Task: estimate the r2SCAN result for Sc<sub>6</sub>Ni<sub>7</sub>Zn<sub>16</sub> (Fm-3m).
Answer: K<sub>0</sub> 118 GPa

Task: estimate the r2SCAN result for L21 Ru<sub>2</sub>TaGa.
Answer: K<sub>0</sub> 263 GPa

Q: What does r2SCAN give for Y<sub>4</sub>ScRu<sub>5</sub> (P4/mmm)?
A: The K<sub>0</sub> is 123 GPa.

Task: estimate the r2SCAN+U result for orthorhombic perovskite CaCrO<sub>3</sub>.
Answer: K<sub>0</sub> 194 GPa
Measurements on it find a bulk modulus of 189 GPa (perovskite, 298 K, high-pressure x-ray diffraction).

Task: estimate the r2SCAN+rVV10 result for C<sub>14</sub>H<sub>8</sub>Br<sub>2</sub> (P2<sub>1</sub>).
Answer: K<sub>0</sub> 13 GPa

Q: What does r2SCAN give for NbV<sub>2</sub>Mo<sub>2</sub> (R-3m)?
A: The K<sub>0</sub> is 217 GPa.

Q: What does r2SCAN give for Sm<sub>3</sub>Mn<sub>4</sub>Sn<sub>4</sub> (Immm)?
A: The K<sub>0</sub> is 72 GPa.

Q: What does r2SCAN give for KC<sub>3</sub>O<sub>5</sub>N<sub>4</sub>H (P-1)?
A: The K<sub>0</sub> is 18 GPa.

Task: estimate the r2SCAN result for Ba<sub>4</sub>GaSn (P-1).
Answer: K<sub>0</sub> 17 GPa

Q: What does r2SCAN give for Mg<sub>3</sub>TiNi<sub>4</sub> (P4/mmm)?
A: The K<sub>0</sub> is 107 GPa.

Q: What does r2SCAN give for Cu<sub>2</sub>Si (Cmmm)?
A: The K<sub>0</sub> is 155 GPa.

Task: estimate the r2SCAN result for CuMg<sub>14</sub>ZnO<sub>16</sub> (Pmmm).
Answer: K<sub>0</sub> 169 GPa

Q: What does r2SCAN give for Ti<sub>2</sub>MnAg (P4/mmm)?
A: The K<sub>0</sub> is 140 GPa.

Q: What does r2SCAN give for Ti<sub>5</sub>Ga (P-62m)?
A: The K<sub>0</sub> is 122 GPa.

Q: What does r2SCAN give for La<sub>5</sub>MgCu<sub>4</sub> (P4/mmm)?
A: The K<sub>0</sub> is 49 GPa.

Task: estimate the r2SCAN result for La<sub>2</sub>InAlO<sub>6</sub> (P2<sub>1</sub>/c).
Answer: K<sub>0</sub> 173 GPa